{"formula": "B2 O3", "sg": "C2", "xc": "r2SCAN+rVV10", "calculated direct gap E_g^dir [eV]": 6.49}